First-principles data

We ran r2SCAN meta-GGA on Ga at the Σ13 (320)[001] symmetric tilt grain boundary in fcc Cu (substitutional at the most compressed Cu site, one solute per 0.69 nm²) (remark: this method missed its lab check) and found that its segregation energy from a substitutional site in bulk Cu (negative if bound) is -0.08 eV.